DFT results

r2SCAN+rVV10 run on Pm-3n V3Sn(111) on P6/mmm YGa2(0001) finished: work of separation = 3.90 J/m², shortest distance across = 2.62 Å, contact potential = -0.346 eV